We ran EAM (force field) on Au4 Cu1 in I4/mmm and found that its bulk modulus is 154 GPa.
When Se1 Ta1 Te3 Zr1 in P3m1 is calculated with LDA, the calculated band gap is 0.0 eV.